Simulation summary

the gas-phase reaction SnCl2(NMe2)2 → SnCl2(NMe2) + NMe2 by PBE0-D3(BJ) → r(Sn-N), leaving ligand, reactant geometry 1.998 Å, total Wiberg-Mayer bond index to the leaving ligand 0.83, relaxed bond stiffness (inverse compliance) of the bond being cleaved 279 N/m, net charge on the dissociating ligand in the undissociated reactant from Bader analysis -0.47 e, electronic dissociation energy to unrelaxed fragments 258 kJ/mol
gas-phase reaction SnCl3(NEt2) → SnCl3 + NEt2 by PBE0-D3(BJ) → r(Sn-N), leaving ligand, reactant geometry 2.004 Å, total Wiberg-Mayer bond index to the leaving ligand 0.84, relaxed bond stiffness (inverse compliance) of the bond being cleaved 263 N/m, net charge on the dissociating ligand in the undissociated reactant from Bader analysis -0.40 e, electronic dissociation energy to unrelaxed fragments 256 kJ/mol
gas-phase reaction SnCl3(NiPr2) → SnCl3 + NiPr2 by PBE0-D3(BJ) → r(Sn-N), leaving ligand, reactant geometry 1.987 Å, total Wiberg-Mayer bond index to the leaving ligand 0.86, relaxed bond stiffness (inverse compliance) of the bond being cleaved 281 N/m, net charge on the dissociating ligand in the undissociated reactant from Bader analysis -0.40 e, electronic dissociation energy to unrelaxed fragments 261 kJ/mol
the gas-phase reaction SnCl2(NCMe) → SnCl2 + MeCN, NCMe: acetonitrile by PBE0-D3(BJ) → r(Sn-N), leaving ligand, reactant geometry 2.507 Å, total Wiberg-Mayer bond index to the leaving ligand 0.27, relaxed bond stiffness (inverse compliance) of the bond being cleaved 28 N/m, net charge on the dissociating ligand in the undissociated reactant from Bader analysis 0.05 e, electronic dissociation energy to unrelaxed fragments 67 kJ/mol
the gas-phase reaction Sn(NMe2)3(OH) → Sn(NMe2)2(OH) + NMe2 by PBE0-D3(BJ) → r(Sn-N), leaving ligand, reactant geometry 2.021 Å, total Wiberg-Mayer bond index to the leaving ligand 0.77, relaxed bond stiffness (inverse compliance) of the bond being cleaved 257 N/m, net charge on the dissociating ligand in the undissociated reactant from Bader analysis -0.54 e, electronic dissociation energy to unrelaxed fragments 247 kJ/mol
the gas-phase reaction Sn(NMe2) → Sn + NMe2 by PBE0-D3(BJ) → r(Sn-N), leaving ligand, reactant geometry 2.028 Å, total Wiberg-Mayer bond index to the leaving ligand 1.14, relaxed bond stiffness (inverse compliance) of the bond being cleaved 291 N/m, net charge on the dissociating ligand in the undissociated reactant from Bader analysis -0.50 e, electronic dissociation energy to unrelaxed fragments 263 kJ/mol